Computed values

Formula & Symmetry & Method & r2SCAN electron mean free path at room temperature [nm] \\
\hline
ZrTa$_2$Tc$_2$Os & Cmmm, #65 & phonons alone in r²SCAN, at 300 K & 42.6 \\